{"compound": "CdMg3S2Te2", "space_group": "Pm", "system": "-0.75% biaxial strain in the (001) plane", "method": "GLLB-SC", "computed bandgap energy [eV]": 2.1}